Computed values

At the HSE06 level, monoclinic Bi₂InTe₂Se₂Cl (space group Cm) (remark: doubtful: it includes the strain energy of another functional's geometry) shows a mixing enthalpy with respect to C2/m Bi₂InSe₄Cl and C2/m Bi₂InTe₄Cl of 21.99 meV/atom.